Formula	Symmetry	System	Theory	Result
CuSr$_{2}$	I4/mcm	-	r2SCAN meta-GGA	volume 35.5 Å³/atom
MgGa5	C2/m	-	r2SCAN meta-GGA	lattice constant a 9.804 angstrom; cell parameter along the b axis 4.030 angstrom; unit-cell edge length c 5.825 angstrom
GaPd$_{2}$Sc	Fm$\bar{3}$m	-	PBEsol+DMFT	largest long-lived d-shell local moment in the paramagnetic state 0.000 μB; highest instantaneous on-site magnetic moment of the d electrons 0.749 μB
6H-zinc monosulfide	-	scandium-for-zinc substitution (ScZn) (site 2 of 3), 1 in every 18 substituted	TASK	total magnetic moment per cell 1.003 μB; maximum atom-resolved spin moment 0.699 μB